crystal, symmetry, theory, bulk modulus [GPa]
tetragonal RuRhNi2, No. 119, PBEsol, 280